First-principles data

[r2SCAN] TaSn₄S₆Se₄ (No. 156), antimony incorporated on the tin sublattice (site 2 of 4), substitution level 1/12 (remark: doubtful: it includes the strain energy of another functional's geometry): energy of substitution = 1.16 eV
[r2SCAN] Sb₄Te₃ (No. 166), yttrium incorporated on the antimony sublattice (6-fold site), substitution level 1/16: energy of substitution = -3.67 eV
[HSE06] ordered W₀.₂₅Mo₀.₇₅STe (No. 187), selenium incorporated on the sulfur sublattice (next to 3 Mo), substitution level 1/16 (remark: doubtful: it includes the strain energy of another functional's geometry): energy of substitution = 0.12 eV
[LDA] ordered Zr₀.₅Ti₀.₅Au₃ (No. 12), hafnium incorporated on the zirconium sublattice, substitution level 1/4 (remark: doubtful: it includes the strain energy of another functional's geometry): energy of substitution = 0.02 eV
[r2SCAN+SOC] NbSn₃S₈, antimony incorporated on the niobium sublattice in a sheet, substitution level 1/4 (remark: doubtful: it includes the strain energy of another functional's geometry): energy of substitution = 2.20 eV
[LDA] Co3NiSi8 (P4/mmm), Al substituting for Co (site 1 of 2), 1 in 12 (remark: doubtful: it includes the strain energy of another functional's geometry): energy of substitution = 3.29 eV
[PET-OMat-S (machine-learned potential)] Fe₆GaGe (No. 123), silicon incorporated on the germanium sublattice, substitution level 1/4: energy of substitution = -0.59 eV
[HSE06] Ruddlesden–Popper Sr₃Ti₂O₇, molybdenum incorporated on the strontium sublattice (12-fold site), substitution level 1/12 (remark: doubtful: it includes the strain energy of another functional's geometry): energy of substitution = 6.92 eV